Crystal; Case; Functional; Remark; Average hopping distance along the lowest-barrier endless path [Å]
excess fluorine atom in a-Ta50Si20N30; mean over cells; r2SCAN on a learned potential's geometries; a learned potential made the glass; 1.5